First-principles data

We ran r2SCAN+rVV10 on the band of the N-C stretch of CH3 bonded to N (mixed with the N-C stretch of CH2 bonded to C and N; skeletal bend at Hf bonded to three N and O; the 2nd highest in wavenumber of 3 such; one mode per cell) at the reacting site after the step O-H* + Hf(NEtMe)4 → O-Hf(NEtMe)3* + HNEtMe on amorphous SiO$_2$ surface model (OH coverage = 4.1 nm⁻²) (1.5 nm² supercell) (remark: not checked against measurements; one small patch, and a learned potential made the glass; the product may have lower forms) and found that its IR intensity per cell from the dynamic dipole normal to the surface is 1.9 km/mol. When the band of the Si-H stretch of SiH bonded to Ge and two Si (one mode per cell) at the reacting site after the step SiH2* → SiH* + H* (bridging neighbouring atoms of two dimers in one row (Si and Ge)) on otherwise pristine 2×1-reconstructed silicon (001) surface (2.4 nm² supercell) is calculated with r2SCAN+rVV10 (remark: not checked against measurements; this method's intensities are noisy on Si and Ge, and weak ones by twofold or more; the product may have lower forms), the IR intensity per cell from the dynamic dipole normal to the surface is 3.5 km/mol.